First-principles data

crystal, symmetry, system, theory, remark, result
Ba2CaSi2O5Br4, "P4212, no. 90", -, DFT-HSE06, -, calculated E_g 5.40 eV
KAg2SbS4, I-42m, (001) surface, r2SCAN+rVV10, -, ionisation energy 5.42 eV
CdI2-type germanium disulphide, -, -, r2SCAN+rVV10, -, magnetization M 0.00 Bohr magnetons per atom
Pt2Ge, I4/mmm, -, RPBE, +0.94 eV on another face, ΔE(*H) − ΔE(*CO) (GGA-RPBE) 0.50 eV